Relaxed structures from a DFT study of Co on Cd's site in Mg3CdTe4 (P-43m)

They can include metastable forms and reference structures, such as a clean host or a free molecule. Learned potentials proposed many of the starting structures, and made any amorphous part.

A periodic cell (Cd5CoMg18Te24, charge +1, net moment 4 μB), relaxed in r2SCAN+rVV10:
48
Lattice="6.4584 -6.4584 6.4584 6.4584 -6.4584 -6.4584 6.4584 12.9167 0" pbc="T T T"
Te 7.938 -4.98 -4.94
Te 11.43 4.985 -4.939
Te 11.27 -1.663 -4.833
Te 8.1 1.664 -4.834
Mg 9.682 -6.489 -3.26
Mg 6.431 -3.237 -3.26
Mg 9.686 0.002 -3.256
Mg 12.938 3.237 -3.261
Mg 9.688 6.492 -3.258
Te 11.244 -4.825 -1.668
Te 8.101 -1.668 -1.679
Te 11.273 1.667 -1.676
Te 8.128 4.823 -1.668
Te 4.808 -4.807 -1.637
Te 14.531 -1.614 -1.613
Te 4.843 1.613 -1.61
Te 14.564 4.808 -1.642
Co 12.912 -12.913 0.001
Mg 9.697 -9.699 0.019
Cd 6.459 -6.46 -0.006
Cd 12.888 -6.422 -0.003
Mg 3.213 -3.215 0.017
Mg 9.687 -3.226 0.001
Mg 16.156 -3.202 -0.015
Cd 6.497 -0.041 -0.003
Cd 12.879 0.038 -0.003
Mg 3.216 3.203 -0.015
Mg 9.685 3.226 0.002
Cd 6.485 6.418 -0.004
Te 11.254 -8.071 1.646
Te 8.086 -4.833 1.64
Te 4.845 -1.671 1.65
Te 11.274 -1.622 1.635
Te 8.097 1.625 1.636
Te 14.525 1.672 1.65
Te 11.286 4.835 1.64
Te 8.115 8.073 1.643
Mg 12.907 -3.223 3.228
Mg 9.686 0.001 3.247
Mg 6.462 3.224 3.229
Mg 9.672 -6.433 3.263
Mg 6.489 -3.248 3.264
Mg 12.882 3.248 3.266
Mg 9.699 6.435 3.26
Te 8.079 -1.626 4.856
Te 11.293 1.626 4.857
Te 4.968 -4.97 4.951
Te 14.396 4.976 4.952

A periodic cell (Cd5CoMg18Te24, charge +3), relaxed in r2SCAN+rVV10 with forces of up to 0.11 eV/Å left:
48
Lattice="6.4584 -6.4584 6.4584 6.4584 -6.4584 -6.4584 6.4584 12.9167 0" pbc="T T T"
Te 7.872 -5.055 -5.082
Te 11.501 5.058 -5.071
Te 8.107 1.678 -4.843
Mg 6.386 -3.212 -3.253
Mg 9.689 -0.002 -3.287
Mg 9.721 -6.528 -3.24
Mg 12.988 3.206 -3.249
Mg 9.654 6.535 -3.234
Te 8.108 -8.109 -1.657
Te 11.226 -4.81 -1.68
Te 8.113 -1.685 -1.718
Te 11.27 1.675 -1.715
Te 8.148 4.806 -1.687
Te 4.822 -4.817 -1.648
Te 14.501 -1.594 -1.61
Te 4.876 1.586 -1.605
Te 1.411 -1.402 -1.4
Te 17.947 1.404 -1.405
Mg 16.114 -3.233 -0.09
Mg 3.261 3.234 -0.099
Cd 12.877 -6.376 -0.003
Mg 9.69 -3.206 -0.005
Cd 6.544 -0.062 -0.005
Cd 12.836 0.05 -0.004
Co 19.364 0.003 0.001
Mg 9.684 3.2 -0.014
Cd 6.502 6.371 -0.004
Cd 12.923 6.449 -0.01
Mg 9.703 9.665 0.047
Mg 9.679 -9.671 0.052
Te 11.251 -8.052 1.639
Te 8.082 -4.834 1.62
Te 4.856 -1.676 1.641
Te 11.267 -1.617 1.641
Te 8.107 1.618 1.638
Te 14.514 1.676 1.642
Te 4.807 4.775 1.61
Te 11.288 4.829 1.615
Te 8.123 8.056 1.634
Mg 9.683 -6.375 3.244
Mg 6.54 -3.239 3.248
Mg 12.906 -3.217 3.212
Mg 6.463 3.213 3.211
Mg 12.827 3.233 3.247
Mg 9.69 6.373 3.238
Mg 9.685 -0.001 3.252
Te 8.049 -1.609 4.872
Te 11.321 1.606 4.877

A periodic cell (Cd5CoMg18Te24, charge +3, net moment 2 μB), relaxed in r2SCAN+rVV10:
48
Lattice="6.4584 -6.4584 6.4584 6.4584 -6.4584 -6.4584 6.4584 12.9167 0" pbc="T T T"
Te 7.957 -4.988 -5.011
Te 11.402 5.007 -5.012
Te 11.274 -1.665 -4.84
Te 8.093 1.665 -4.841
Mg 9.688 -6.51 -3.294
Mg 6.412 -3.273 -3.316
Mg 9.684 0.002 -3.268
Mg 12.95 3.276 -3.318
Mg 9.68 6.515 -3.291
Te 11.228 -4.836 -1.682
Te 8.096 -1.703 -1.715
Te 11.277 1.701 -1.715
Te 8.145 4.834 -1.681
Te 14.543 4.829 -1.66
Te 11.283 8.09 -1.654
Te 14.494 -1.595 -1.598
Te 4.882 1.593 -1.593
Te 1.545 -1.501 -1.397
Te 17.822 1.504 -1.387
Cd 6.458 -6.458 -0.019
Cd 12.875 -6.408 -0.005
Mg 3.277 -3.255 0.019
Mg 9.67 -3.244 -0.003
Mg 16.12 -3.203 -0.038
Cd 6.539 -0.069 -0.002
Cd 12.836 0.065 -0.006
Mg 3.252 3.202 -0.041
Mg 9.704 3.243 -0.005
Mg 16.091 3.26 0.025
Cd 6.504 6.401 0.001
Te 11.257 -1.624 1.639
Te 8.117 1.626 1.639
Te 11.237 -8.064 1.653
Te 8.083 -4.856 1.661
Te 4.89 -1.703 1.679
Te 14.477 1.701 1.677
Te 11.289 4.857 1.66
Te 8.132 8.074 1.653
Mg 12.913 -3.22 3.228
Mg 6.455 3.219 3.225
Mg 9.684 -6.429 3.281
Mg 6.511 -3.288 3.306
Mg 9.689 0.002 3.27
Mg 12.861 3.284 3.307
Mg 9.688 6.429 3.277
Te 8.071 -1.629 4.885
Te 11.306 1.626 4.896
Co 6.459 -6.459 6.422

A periodic cell (Cd5CoMg18Te24, charge +3, net moment 4 μB), relaxed in r2SCAN+rVV10:
48
Lattice="6.4584 -6.4584 6.4584 6.4584 -6.4584 -6.4584 6.4584 12.9167 0" pbc="T T T"
Te 7.935 -4.987 -4.992
Te 11.429 5 -4.992
Te 11.299 -1.647 -4.818
Te 8.072 1.65 -4.822
Mg 9.707 -6.501 -3.29
Mg 6.42 -3.227 -3.294
Mg 9.683 0.001 -3.254
Mg 12.945 3.23 -3.297
Mg 9.662 6.508 -3.286
Mg 6.44 3.234 -3.214
Te 4.824 -4.825 -1.682
Te 11.229 -4.825 -1.68
Te 8.107 -1.696 -1.693
Te 11.264 1.696 -1.694
Te 8.144 4.825 -1.68
Te 14.545 4.828 -1.692
Te 14.521 -1.592 -1.587
Te 4.858 1.592 -1.58
Te 11.431 -11.426 -1.442
Te 7.931 11.435 -1.433
Co 12.911 -12.911 -0.004
Cd 12.861 -6.41 -0.003
Mg 3.28 -3.262 0.008
Mg 9.668 -3.252 0.009
Mg 16.112 -3.234 -0.017
Cd 6.55 -0.053 -0.004
Cd 12.827 0.046 -0.01
Mg 3.264 3.232 -0.015
Mg 9.701 3.249 0.01
Mg 16.089 3.265 0.008
Cd 6.518 6.403 0.003
Cd 12.918 6.455 -0.038
Te 11.221 -8.068 1.644
Te 4.874 -1.683 1.645
Te 11.25 -1.633 1.644
Te 8.121 1.63 1.649
Te 14.492 1.686 1.643
Te 8.146 8.076 1.645
Te 8.067 -4.863 1.659
Te 11.304 4.861 1.659
Mg 6.474 3.223 3.243
Mg 9.682 -6.42 3.273
Mg 6.515 -3.242 3.268
Mg 9.689 -0.001 3.271
Mg 12.856 3.24 3.272
Mg 9.691 6.423 3.266
Te 8.067 -1.626 4.893
Te 11.307 1.62 4.897

A periodic cell (Cd5CoMg18Te24, charge -1, net moment 2 μB), relaxed in r2SCAN+rVV10:
48
Lattice="6.4584 -6.4584 6.4584 6.4584 -6.4584 -6.4584 6.4584 12.9167 0" pbc="T T T"
Te 7.936 -4.96 -4.955
Te 11.417 4.975 -4.952
Te 11.264 -1.655 -4.835
Te 8.102 1.657 -4.834
Mg 9.604 -6.425 -3.301
Mg 6.479 -3.291 -3.297
Mg 12.885 3.305 -3.302
Mg 9.754 6.437 -3.294
Mg 12.91 -3.228 -3.223
Mg 9.686 0.004 -3.235
Mg 6.455 3.229 -3.221
Te 11.248 -4.833 -1.658
Te 8.084 -1.653 -1.659
Te 11.29 1.661 -1.661
Te 8.119 4.834 -1.656
Te 4.817 -4.814 -1.63
Te 14.555 -1.638 -1.629
Te 4.815 1.638 -1.62
Te 14.556 4.815 -1.634
Te 11.372 -11.372 -1.494
Te 8.03 11.342 -1.535
Mg 9.718 -9.712 -0.02
Cd 12.9 -6.454 -0.003
Mg 9.674 -3.236 0.005
Cd 6.438 -0.035 -0.002
Cd 12.936 0.032 -0.009
Mg 9.697 3.238 0.005
Cd 6.475 6.453 0.004
Cd 12.916 6.456 -0.011
Mg 9.661 9.705 -0.008
Mg 16.213 -3.153 0.055
Mg 3.15 3.158 0.054
Te 11.268 -8.076 1.649
Te 11.284 -1.622 1.625
Te 8.087 1.626 1.627
Te 8.081 -4.824 1.655
Te 4.821 -1.653 1.665
Te 14.546 1.658 1.657
Te 11.281 4.835 1.658
Te 8.102 8.082 1.659
Mg 9.686 0.002 3.244
Mg 9.645 -6.49 3.281
Mg 6.411 -3.28 3.301
Mg 12.943 3.27 3.284
Mg 9.736 6.507 3.3
Te 8.091 -1.637 4.835
Te 11.28 1.64 4.844
Co 12.943 6.425 6.361

A periodic cell (Cd5CoMg18Te24, charge -3), relaxed in r2SCAN+rVV10 with forces of up to 0.13 eV/Å left:
48
Lattice="6.4584 -6.4584 6.4584 6.4584 -6.4584 -6.4584 6.4584 12.9167 0" pbc="T T T"
Co 6.491 -6.468 -6.431
Te 7.869 -5.002 -4.99
Te 11.521 5.038 -4.994
Te 8.121 1.678 -4.853
Te 11.262 -1.653 -4.846
Mg 9.569 -6.376 -3.315
Mg 6.505 -3.307 -3.3
Mg 12.874 3.334 -3.313
Mg 9.816 6.395 -3.311
Mg 12.929 -3.198 -3.22
Mg 9.691 0.015 -3.245
Mg 6.459 3.22 -3.22
Te 11.279 -4.827 -1.665
Te 8.079 -1.619 -1.654
Te 14.631 -1.626 -1.659
Te 4.765 1.646 -1.651
Te 11.312 1.647 -1.659
Te 8.109 4.842 -1.662
Te 8.15 -8.136 -1.642
Te 4.783 -4.77 -1.634
Mg 9.828 -9.8 -0.111
Cd 6.469 -6.459 -0.072
Mg 3.106 -3.108 -0.094
Cd 12.912 -6.494 0.01
Mg 9.676 -3.236 -0.016
Cd 6.402 0.002 -0.006
Cd 12.988 0.014 -0.019
Mg 9.716 3.258 -0.014
Cd 6.48 6.508 0.018
Mg 16.293 -3.109 0.088
Mg 3.1 3.136 0.084
Te 8.088 -4.811 1.636
Te 4.775 -1.621 1.641
Te 11.294 -1.625 1.616
Te 8.098 1.647 1.62
Te 14.615 1.641 1.633
Te 11.296 4.838 1.642
Te 11.254 -8.113 1.656
Te 8.135 8.127 1.669
Mg 9.703 0.014 3.244
Mg 9.58 -6.553 3.284
Mg 6.344 -3.3 3.269
Mg 13.045 3.319 3.26
Mg 9.828 6.594 3.304
Te 8.096 -1.663 4.785
Te 11.306 1.687 4.792
Te 5.1 -5.03 5.016
Te 14.328 5.037 4.989

A periodic cell (Cd5CoMg18Te24, charge -2, net moment 1 μB), relaxed in r2SCAN+rVV10 with forces of up to 0.13 eV/Å left:
48
Lattice="6.4584 -6.4584 6.4584 6.4584 -6.4584 -6.4584 6.4584 12.9167 0" pbc="T T T"
Te 11.458 4.989 -4.987
Te 7.946 -4.881 -4.9
Te 11.268 -1.649 -4.833
Te 8.123 1.686 -4.831
Mg 9.616 -6.414 -3.301
Mg 6.448 -3.237 -3.258
Mg 12.907 3.319 -3.317
Mg 9.781 6.431 -3.318
Mg 12.916 -3.212 -3.233
Mg 9.695 0.02 -3.242
Mg 6.458 3.229 -3.227
Te 8.143 -8.13 -1.656
Te 11.252 -4.808 -1.686
Te 8.096 -1.624 -1.653
Te 14.579 -1.631 -1.653
Te 11.308 1.671 -1.677
Te 8.133 4.827 -1.693
Te 4.785 -4.777 -1.641
Te 4.805 1.633 -1.629
Mg 9.783 -9.756 -0.07
Mg 3.157 -3.156 -0.052
Cd 6.478 -6.451 -0.041
Cd 12.904 -6.461 0
Mg 9.685 -3.227 -0.006
Mg 16.238 -3.144 0.043
Co 0.137 0.019 0.014
Cd 6.437 -0.014 0.011
Cd 12.955 0.028 -0.028
Mg 3.163 3.183 0.043
Mg 9.702 3.244 -0.018
Cd 6.505 6.483 0.004
Te 4.805 -1.649 1.649
Te 11.295 -1.617 1.614
Te 8.1 1.646 1.625
Te 14.581 1.654 1.622
Te 11.28 4.823 1.634
Te 11.235 -8.088 1.665
Te 8.1 -4.796 1.65
Te 8.146 8.117 1.678
Mg 9.693 0.003 3.231
Mg 12.948 3.257 3.231
Mg 9.607 -6.504 3.289
Mg 6.4 -3.292 3.286
Mg 9.783 6.52 3.292
Te 8.1 -1.653 4.796
Te 11.282 1.654 4.806
Te 14.385 4.916 4.91
Te 5.008 -4.987 4.978

A periodic cell (Cd5CoMg18Te24, net moment 3 μB), relaxed in r2SCAN+rVV10:
48
Lattice="6.4584 -6.4584 6.4584 6.4584 -6.4584 -6.4584 6.4584 12.9167 0" pbc="T T T"
Co 6.456 -6.457 -6.452
Te 7.978 -4.941 -4.935
Te 11.392 4.945 -4.934
Te 11.27 -1.657 -4.838
Te 8.101 1.658 -4.839
Mg 9.65 -6.468 -3.27
Mg 6.45 -3.264 -3.274
Mg 9.686 0.002 -3.25
Mg 12.919 3.266 -3.275
Mg 9.72 6.471 -3.269
Te 11.249 -4.83 -1.664
Te 8.093 -1.662 -1.673
Te 11.28 1.662 -1.671
Te 8.123 4.829 -1.666
Te 4.808 -4.804 -1.629
Te 14.538 -1.626 -1.626
Te 4.834 1.624 -1.622
Te 14.563 4.807 -1.631
Te 1.521 -1.521 -1.507
Te 17.849 1.522 -1.506
Mg 9.715 -9.712 0.005
Cd 6.457 -6.458 -0.008
Cd 12.891 -6.441 0
Mg 9.684 -3.228 -0.003
Mg 16.176 -3.189 0.004
Cd 6.466 -0.044 -0.003
Cd 12.909 0.041 -0.005
Mg 3.196 3.19 0.003
Mg 9.687 3.228 -0.003
Cd 6.482 6.437 -0.001
Mg 9.654 9.714 0.005
Te 8.089 -4.826 1.637
Te 11.281 -1.62 1.624
Te 8.09 1.622 1.626
Te 11.281 4.828 1.636
Te 11.256 -8.073 1.655
Te 4.834 -1.666 1.66
Te 14.536 1.668 1.66
Te 8.113 8.075 1.653
Mg 12.912 -3.225 3.225
Mg 9.686 0.001 3.24
Mg 6.456 3.224 3.226
Mg 9.647 -6.459 3.277
Mg 6.456 -3.271 3.277
Mg 12.913 3.272 3.278
Mg 9.723 6.461 3.275
Te 8.082 -1.63 4.84
Te 11.29 1.63 4.842

A periodic cell (Cd5CoMg18Te24, charge +2, net moment 5 μB), relaxed in r2SCAN+rVV10 with forces of up to 0.15 eV/Å left:
48
Lattice="6.4584 -6.4584 6.4584 6.4584 -6.4584 -6.4584 6.4584 12.9167 0" pbc="T T T"
Te 7.925 -4.99 -4.978
Te 11.44 5 -4.981
Te 11.287 -1.662 -4.825
Te 8.082 1.664 -4.829
Mg 9.688 -6.482 -3.266
Mg 6.432 -3.234 -3.267
Mg 9.684 0.004 -3.269
Mg 12.934 3.236 -3.268
Mg 9.679 6.486 -3.263
Te 4.816 -4.817 -1.654
Te 11.245 -4.815 -1.67
Te 8.111 -1.672 -1.685
Te 11.263 1.671 -1.682
Te 8.125 4.813 -1.672
Te 14.556 4.816 -1.662
Te 14.548 -1.595 -1.595
Te 4.831 1.597 -1.588
Te 11.448 -11.44 -1.455
Te 7.918 11.448 -1.449
Co 12.912 -12.912 0.002
Cd 6.461 -6.461 -0.021
Cd 12.88 -6.41 -0.004
Mg 3.239 -3.237 0.017
Mg 9.682 -3.231 0.002
Mg 16.141 -3.216 -0.005
Cd 6.525 -0.036 -0.008
Cd 12.849 0.03 -0.011
Mg 3.231 3.215 -0.004
Mg 9.688 3.231 0.003
Mg 16.131 3.238 0.017
Cd 6.497 6.405 0.001
Te 11.252 -8.073 1.641
Te 8.078 -4.841 1.64
Te 4.846 -1.658 1.638
Te 11.263 -1.627 1.646
Te 8.108 1.627 1.648
Te 14.52 1.661 1.637
Te 11.297 4.841 1.639
Te 8.116 8.079 1.641
Mg 6.49 -3.237 3.248
Mg 12.894 -3.234 3.236
Mg 6.473 3.231 3.237
Mg 9.701 6.438 3.248
Mg 9.674 -6.433 3.254
Mg 9.688 0.002 3.26
Mg 12.882 3.236 3.252
Te 8.066 -1.636 4.877
Te 11.308 1.633 4.882

A periodic cell (Cd11CoMg36Te48, charge +1, net moment 4 μB), relaxed in r2SCAN+rVV10:
96
Lattice="6.4584 12.9167 6.4584 6.4584 6.4584 -12.9167 -6.4584 12.9167 -6.4584" pbc="T T T"
Te 1.481 20.887 -17.885
Mg 3.204 19.353 -16.161
Mg 3.235 12.911 -16.138
Mg 0.028 16.161 -16.149
Te 4.813 14.563 -14.552
Te 4.797 20.997 -14.572
Te 1.627 17.75 -14.537
Te 4.824 27.469 -14.542
Co 6.454 6.462 -12.911
Mg 3.24 9.673 -12.893
Cd -0.003 12.921 -12.908
Cd 6.457 12.946 -12.911
Mg 3.23 16.149 -12.902
Cd -0.003 19.376 -12.883
Cd 6.456 19.375 -12.914
Mg 3.223 22.592 -12.915
Cd 6.457 25.814 -12.915
Te 4.833 11.28 -11.288
Te 1.633 14.548 -11.272
Te 8.1 14.562 -11.271
Te -1.643 17.733 -11.267
Te 4.824 17.749 -11.272
Te 1.636 21.011 -11.267
Te 8.117 21.001 -11.254
Te 4.825 24.182 -11.282
Te 8.09 27.462 -11.282
Mg 3.253 6.486 -9.705
Mg -0.007 9.694 -9.679
Mg 6.434 9.671 -9.693
Mg -3.26 12.94 -9.661
Mg 3.234 12.914 -9.681
Mg 9.683 12.915 -9.686
Mg -0.002 16.145 -9.674
Mg 6.462 16.155 -9.683
Mg 3.22 19.37 -9.671
Mg 9.708 19.358 -9.665
Mg 6.458 22.595 -9.678
Mg 3.237 25.828 -9.694
Te 4.828 8.085 -8.082
Te 1.642 11.274 -8.093
Te 8.092 11.255 -8.115
Te -1.642 14.539 -8.08
Te 4.83 14.555 -8.094
Te 1.619 17.746 -8.072
Te 8.095 17.758 -8.078
Te 4.808 21.02 -8.084
Te 1.64 24.2 -8.098
Te 8.106 24.179 -8.078
Te 4.831 27.484 -8.113
Te 11.433 20.89 -7.935
Mg 3.236 3.237 -6.462
Cd 0.003 6.466 -6.459
Cd 0.021 12.916 -6.456
Cd 6.475 12.922 -6.47
Mg -3.248 16.126 -6.47
Mg 3.229 16.146 -6.456
Mg 9.704 16.168 -6.473
Cd 6.432 19.381 -6.453
Mg -3.243 9.704 -6.435
Mg 3.232 9.691 -6.446
Cd -0.022 19.378 -6.437
Mg 3.211 22.605 -6.445
Te 11.432 17.857 -4.962
Te 1.633 8.09 -4.816
Te -1.636 11.293 -4.827
Te 4.84 11.29 -4.83
Te 1.639 14.552 -4.82
Te 8.125 14.569 -4.834
Te -1.665 17.713 -4.819
Te 4.814 17.744 -4.814
Te 1.614 21.029 -4.787
Te 8.087 21.008 -4.822
Te 4.79 24.211 -4.795
Mg 0.023 3.215 -3.217
Mg 3.225 6.455 -3.219
Mg -0.001 9.693 -3.224
Mg 6.454 9.686 -3.223
Mg 3.236 12.914 -3.234
Mg -0.006 16.134 -3.23
Mg 6.465 16.149 -3.241
Mg 3.216 19.372 -3.219
Mg -0.03 22.626 -3.211
Te 8.116 17.753 -1.662
Te 1.621 4.821 -1.618
Te 4.814 8.095 -1.626
Te 1.635 11.29 -1.635
Te 4.826 14.562 -1.647
Te 1.63 17.724 -1.632
Te 4.798 21.026 -1.626
Te 1.485 24.315 -1.479
Mg 3.224 9.696 0.002
Cd 6.458 12.922 -0.026
Mg 3.232 16.138 0.003
Te 4.83 11.3 1.633
Te 8.089 14.549 1.628
Te 4.835 17.719 1.65

A periodic cell (Cd11CoMg36Te48, charge -1, net moment 2 μB), relaxed in r2SCAN+rVV10:
96
Lattice="6.4584 12.9167 6.4584 6.4584 6.4584 -12.9167 -6.4584 12.9167 -6.4584" pbc="T T T"
Te 1.478 20.866 -17.87
Mg 3.142 19.417 -16.225
Te 1.628 17.741 -14.564
Te 4.793 20.992 -14.571
Te 4.81 27.479 -14.551
Te 4.816 14.556 -14.549
Cd 6.452 12.913 -12.913
Mg 3.213 16.159 -12.925
Cd -0.01 19.374 -12.934
Cd 6.449 19.395 -12.918
Mg 3.22 22.599 -12.931
Cd 6.456 25.853 -12.915
Te 4.815 11.28 -11.274
Te 1.627 14.56 -11.276
Te 8.093 14.557 -11.276
Te -1.641 17.745 -11.279
Te 4.818 17.742 -11.277
Te 1.625 21.009 -11.279
Te 8.104 20.997 -11.263
Te 4.822 24.189 -11.287
Te 8.1 27.47 -11.27
Mg 6.487 9.619 -9.759
Mg 6.416 29.141 -9.769
Mg 3.23 12.919 -9.691
Mg 9.686 12.916 -9.675
Mg -0.02 16.14 -9.675
Mg 6.468 16.161 -9.676
Mg 3.222 19.376 -9.681
Mg 6.466 22.603 -9.68
Mg 9.681 25.824 -9.684
Mg 3.241 25.851 -9.691
Mg 9.74 19.414 -9.62
Te 4.812 8.102 -8.101
Te 1.631 11.288 -8.09
Te 8.073 11.261 -8.115
Te -1.658 14.557 -8.087
Te 4.82 14.562 -8.091
Te 1.621 17.745 -8.084
Te 8.103 17.741 -8.083
Te 4.813 21.016 -8.084
Te 1.638 24.213 -8.091
Te 8.097 24.19 -8.076
Te 4.836 27.5 -8.117
Te 11.353 20.935 -7.988
Mg 3.229 9.684 -6.459
Cd -0.023 12.915 -6.459
Cd 6.483 12.928 -6.465
Mg 3.226 16.152 -6.451
Cd 6.474 19.384 -6.452
Mg 9.727 22.564 -6.48
Cd 6.446 25.846 -6.473
Mg -3.32 16.065 -6.4
Mg 9.77 16.231 -6.402
Cd -0.022 19.37 -6.433
Mg 3.219 22.611 -6.438
Te 11.428 17.891 -4.956
Te 1.633 8.094 -4.812
Te -1.649 11.28 -4.816
Te 4.831 11.292 -4.827
Te 1.63 14.551 -4.82
Te 8.117 14.576 -4.836
Te -1.67 17.719 -4.83
Te 4.819 17.751 -4.815
Te 1.613 21.018 -4.803
Te 8.094 21.024 -4.808
Te 4.81 24.223 -4.815
Mg 9.757 19.342 -3.302
Mg 3.214 6.446 -3.212
Mg -0.011 9.697 -3.23
Mg 6.457 9.692 -3.221
Mg 3.231 12.92 -3.225
Mg -0.025 16.141 -3.228
Mg 6.476 16.156 -3.229
Mg 3.217 19.383 -3.214
Mg 6.444 22.608 -3.228
Mg 0.034 22.657 -3.159
Mg 3.172 25.795 -3.167
Te 8.12 17.759 -1.651
Te 1.628 4.814 -1.624
Te 4.814 8.098 -1.629
Te 1.634 11.284 -1.629
Te 4.829 14.56 -1.634
Te 1.623 17.727 -1.628
Te 4.817 21.011 -1.62
Te 1.564 24.269 -1.521
Mg 3.235 9.703 0.019
Cd 6.462 12.926 0.022
Mg 3.231 16.146 0.019
Mg 9.684 16.143 -0.005
Cd 6.459 19.362 0
Mg 3.19 22.636 -0.02
Te 4.828 11.289 1.656
Te 8.101 14.56 1.652
Te 4.839 17.725 1.658
Mg 6.42 16.089 3.297
Co 6.461 12.911 6.349

A periodic cell (Cd11CoMg36Te48, net moment 3 μB), relaxed in r2SCAN+rVV10:
96
Lattice="6.4584 12.9167 6.4584 6.4584 6.4584 -12.9167 -6.4584 12.9167 -6.4584" pbc="T T T"
Co 0.001 19.373 -19.367
Te 1.521 20.898 -17.849
Mg -0.003 16.181 -16.179
Mg 3.193 19.376 -16.177
Mg 3.23 12.91 -16.139
Mg 3.229 25.831 -16.142
Te 4.819 14.557 -14.551
Te 4.803 21.001 -14.568
Te 1.629 17.743 -14.548
Te 4.821 27.467 -14.547
Mg 3.263 9.651 -12.911
Cd -0.004 12.919 -12.914
Cd 6.459 12.927 -12.913
Mg 3.226 16.149 -12.913
Cd -0.003 19.374 -12.908
Cd 6.458 19.38 -12.914
Mg 3.225 22.598 -12.918
Cd 6.458 25.831 -12.914
Te 4.829 11.281 -11.283
Te 1.634 14.553 -11.274
Te 8.098 14.556 -11.273
Te -1.639 17.741 -11.275
Te 4.821 17.744 -11.275
Te 1.633 21.01 -11.276
Te 8.111 21.002 -11.257
Te 4.825 24.19 -11.283
Te 8.094 27.464 -11.275
Mg 3.262 6.457 -9.721
Mg -0.008 9.69 -9.679
Mg 6.46 9.651 -9.72
Mg 3.234 12.914 -9.687
Mg -0.006 16.146 -9.678
Mg 6.462 16.151 -9.683
Mg 3.224 19.375 -9.678
Mg 6.46 22.6 -9.679
Mg 3.236 25.835 -9.691
Mg -3.268 12.914 -9.645
Mg 9.723 19.378 -9.646
Te 4.825 8.088 -8.093
Te 1.638 11.281 -8.091
Te 8.09 11.259 -8.115
Te -1.639 14.548 -8.087
Te 4.824 14.555 -8.093
Te 1.626 17.746 -8.078
Te 8.092 17.746 -8.084
Te 4.813 21.015 -8.082
Te 1.638 24.205 -8.093
Te 8.109 24.176 -8.076
Te 4.83 27.487 -8.112
Te 11.395 20.893 -7.97
Mg 3.229 3.23 -6.456
Cd -0.001 6.457 -6.455
Mg -3.266 9.722 -6.451
Mg 3.234 9.686 -6.457
Cd 0.005 12.916 -6.457
Cd 6.474 12.919 -6.468
Mg -3.265 16.111 -6.451
Mg 3.23 16.148 -6.453
Mg 9.724 16.183 -6.454
Cd 6.452 19.379 -6.453
Cd -0.012 19.379 -6.438
Mg 3.219 22.608 -6.444
Te 11.395 17.854 -4.934
Te 1.638 8.093 -4.819
Te -1.634 11.285 -4.822
Te 4.835 11.287 -4.828
Te 1.638 14.551 -4.82
Te 8.12 14.568 -4.833
Te -1.659 17.718 -4.824
Te 4.818 17.747 -4.815
Te 1.62 21.028 -4.789
Te 8.086 21.012 -4.817
Te 4.801 24.212 -4.801
Mg -0.004 3.189 -3.186
Mg 3.225 6.454 -3.219
Mg 0 9.691 -3.227
Mg 6.459 9.689 -3.224
Mg 3.235 12.915 -3.23
Mg -0.007 16.139 -3.23
Mg 6.465 16.148 -3.235
Mg 3.221 19.376 -3.216
Mg -0.001 22.643 -3.184
Te 8.11 17.75 -1.653
Te 1.629 4.82 -1.626
Te 4.82 8.097 -1.629
Te 1.64 11.284 -1.632
Te 4.828 14.556 -1.639
Te 1.629 17.728 -1.628
Te 4.799 21.027 -1.618
Te 1.519 24.312 -1.513
Mg 3.233 9.694 0.011
Cd 6.46 12.921 -0.001
Mg 3.233 16.14 0.009
Te 4.831 11.291 1.641
Te 8.093 14.551 1.639
Te 4.835 17.717 1.659

A periodic cell (Cd5CoMg18Te24, charge +2, net moment 5 μB), relaxed in HSE06 with forces of up to 0.11 eV/Å left:
48
Lattice="6.4584 -6.4584 6.4584 6.4584 -6.4584 -6.4584 6.4584 12.9167 0" pbc="T T T"
Te 7.974 -4.974 -4.934
Te 11.391 4.981 -4.934
Te 11.275 -1.662 -4.837
Te 8.094 1.664 -4.839
Mg 9.68 -6.484 -3.253
Mg 6.418 -3.256 -3.264
Mg 9.684 0.002 -3.261
Mg 12.948 3.258 -3.267
Mg 12.92 -3.229 -3.223
Mg 6.447 3.229 -3.222
Mg 9.69 6.49 -3.25
Te 11.249 -4.823 -1.664
Te 8.093 -1.673 -1.692
Te 11.279 1.672 -1.691
Te 8.124 4.822 -1.666
Te 8.115 -8.109 -1.637
Te 14.533 -1.602 -1.611
Te 4.842 1.602 -1.607
Te 11.257 8.108 -1.629
Te 1.522 -1.497 -1.497
Te 17.845 1.502 -1.498
Cd 6.459 -6.461 -0.025
Cd 12.884 -6.416 -0.008
Mg 3.232 -3.222 0.017
Mg 9.676 -3.233 -0.008
Mg 16.155 -3.197 -0.017
Cd 6.514 -0.035 -0.009
Cd 12.861 0.031 -0.012
Mg 3.219 3.197 -0.015
Mg 9.695 3.233 -0.007
Mg 16.137 3.224 0.019
Cd 6.49 6.41 -0.006
Te 8.087 -4.834 1.623
Te 11.265 -1.624 1.643
Te 8.107 1.626 1.645
Te 11.286 4.834 1.623
Te 11.248 -8.072 1.657
Te 4.853 -1.667 1.667
Te 14.515 1.669 1.667
Te 8.12 8.075 1.655
Mg 9.663 -6.425 3.247
Mg 9.71 6.427 3.241
Mg 6.507 -3.26 3.253
Mg 9.688 0.002 3.264
Mg 12.865 3.26 3.257
Te 8.072 -1.628 4.87
Te 11.302 1.626 4.873
Co 6.455 -6.456 6.456
